DFT results

crystal & space group & functional & result \\
\hline
Ba$_2$CBi & Cc, No. 9 & r²SCAN & elastic shear modulus 12 GPa; Young's modulus 32 GPa \\
ZrVReO$_8$ & P2$_1$, No. 4 & G0W0 with spin-orbit coupling & computed VBM–CBM gap 3.5 eV \\